| crystal | space group | functional | DOS near E_F (about ±0.4 eV) [states/eV per atom] |
|---|---|---|---|
| Te | P4/mmm | rev-vdW-DF2 | 0.599 |